We ran DFT-PBE on GeBiGaS4 in I-4m2 (under 1.5 GPa) and found that its lattice constant a is 5.431 Å, its lattice constant c is 10.36 Å, its ρ is 5.212 g/cm3, its mean nearest-neighbour (NN) spacing is 2.573 Å, its maximum distance from S to its first-shell neighbors is 2.726 Å and its ΔV/V is -2.769 %.